First-principles data

[DFT-r2SCAN] (110)-oriented tetragonal Lu1 Ni4 P2 surface (space group P4_2/mnm), spin-paired calculation: surface energy = 2.0 J/m2
[DFT-r2SCAN] (101)-oriented tetragonal Ag1 Ga1 O4 Zn2 surface (space group I-42m) (remark: may be polar): surface energy = 1.2 J/m2